Computed values

According to BEEF-vdW, TaV5Rh2 (P-4m2) (remark: doubtful: the average over energy may be far from the value at the Fermi level itself, and can even change the other way) has an average DOS within approximately ±0.2 eV of the Fermi level of 0.874 states/eV per atom.
At the rev-vdW-DF2 level, Ni2PdCoSi4 (Pm, No. 6) (+3% biaxial strain in the (001) plane, other dimensions held) shows an average DOS within approximately ±0.2 eV of the Fermi level of 0.287 states/eV per atom.
At the PBEsol+D3(BJ) level, Cd3GeO4 (P1, No. 1) shows a volume of 15.7 A^3/atom.
According to LDA, SrCoCuGa2 (P4/mmm) has an enthalpy of formation of -0.19 eV/atom.
According to AM05, Hf6N6TeS2 (P-31m) has an enthalpy of formation of -1.80 eV/atom.
At the HSE level, Zn2Ag2Sr3As4 (P-3m1, No. 164) (remark: doubtful: it includes the strain energy of another functional's geometry) shows an enthalpy of formation of -0.83 eV/atom.
According to GGA-PBEsol, PdNi2Co (P4/mmm, No. 123) (-1% biaxial strain in the (001) plane) has a unit cell dimension a of 2.537 angstrom, a unit-cell parameter c of 7.107 angstrom, a crystallographic density D_x of 10.26 g cm⁻³, a ⟨d_NN⟩ of 2.457 angstrom, a d_min(Co–first shell) of 2.430 angstrom and a longest Co–X distance (X = first-shell neighbor) of 2.537 angstrom.
At the AM05 level, Fe2P2O7 (iron(II) pyrophosphate) (P2_1/c, No. 14) shows a largest local magnetic moment (spin contribution) of 3.624 Bohr magnetons.
According to PET-OMat-S (machine-learned potential), AlCr4Mn (F-43m, No. 216) has an enthalpy of formation of 0.08 eV/atom.
At the HSE level, BiSc5Se4 (Immm, No. 71) (-1% biaxial strain in the (001) plane) shows a theoretical band gap of 0.00 eV.
At the LAK level, SnTi2 (P6_3/mmc, No. 194) shows an average DOS within approximately ±0.2 eV of the Fermi level of 0.421 states/eV per atom.
According to HSE, InCuSi2O6 (R3, No. 146) (+0.5% biaxial strain in the (0001) plane) has a theoretical band gap of 2.18 eV.